Crystal	Space group	Functional	Result	experimental value
hexagonal HgO	P3121	r2SCAN+D4	ΔEf -0.43 eV/atom	formation enthalpy -90.18 kJ/mol (trigonal, 298.15 K)
Rb2Mn3S4	Ibam	r2SCAN+rVV10	atomic volume 24.0 Å³/atom	-